DFT results

ωB97M-V/SMD//B3LYP-D4 with no outer waters predicts that aqueous [Ta(C2O4)2(OH)2(H2O)]⁻ (pentagonal bipyramidal, singlet, ligand bound by 4 carboxyl O; ligand, in any protonation state: oxalate) has a min. Wiberg BO for Ta–O(carboxyl) of 0.46, a highest Wiberg bond index for coordination of the ligand's carboxyl oxygen to tantalum of 0.56, a lowest Ta–OH Wiberg bond index of 0.90, a highest WBI among the Ta–OH bonds of 1.02 and a Ta–OH2 Wiberg bond index of 0.34.